Computed values

BEEF-vdW predicts that Ba4SiGeS4Se4 in Pm has a volume per atom of 30.4 Å^3/atom.
r2SCAN meta-GGA predicts that beryllium oxide (BeO) in P4_2/mnm (+2% biaxial strain in the (110) plane, other dimensions held) has a strain energy per atom of 8.835 meV per atom and a mean in-plane normal stress in the tension-positive convention of 10.11 GPa.
QSGW predicts that HfSeH2 in R3m (-0.75% biaxial strain in the (0001) plane) has a calculated minimum direct energy gap of 1.559 eV.
DFT (PBEsol) predicts that LuIrSi3 in I4mm has an electronic density of states near the Fermi level (within about 0.2 eV) of 0.264 states/eV per atom, a shear modulus (VRH average) of 54.98 GPa, a Hill-averaged Young's modulus of 146.2 GPa, an elastic stiffness constant C11 of 209.7 GPa, an elastic stiffness constant C12 of 88.70 GPa and an elastic stiffness constant C13 of 113.1 GPa.
r2SCAN meta-GGA predicts that Zr6NiIn2 in P-62m has an E_form of -0.33 eV atom⁻¹.
DFT (PBEsol) gives Na3TeF in Pm-3m (remark: without LO-TO splitting) a highest-frequency Γ mode without LO–TO splitting of 243 1/cm.
SCAN predicts that Ir2AgZn3 in Cmmm (remark: doubtful: it includes the strain energy of another functional's geometry) has an E_form of -0.12 eV atom⁻¹.
r2SCAN meta-GGA predicts that Al4N3P in Pm (+1.5% biaxial strain in the (001) plane) has a lowest optical phonon frequency at Γ (imaginary shown as negative) of 174.0 1/cm.
CAM-B3LYP predicts that YSbO3 in R3m has a volume per atom of 18.0 Å^3/atom.
HSE06 hybrid DFT predicts that NiCu in P-6m2 (on the lattice of PdCu) has an electronic density of states near the Fermi level (within about 0.2 eV) of 0.413 states/eV per atom, a spin polarisation near the Fermi level of -43.71 % and a max. atomic spin moment ms of 0.796 μB.
r2SCAN+SOC gives Ba2Rh2Zn in R-3m (-2.4% biaxial strain in the (0001) plane, other dimensions held) (remark: doubtful) an electronic density of states near the Fermi level (within about 0.2 eV) of 0.701 states/eV per atom.
r2SCAN meta-GGA predicts that CuAu-ordered InGaP2 in P-4m2 (+1% uniaxial strain along [001]) has a volume per atom of 22.9 Å^3/atom.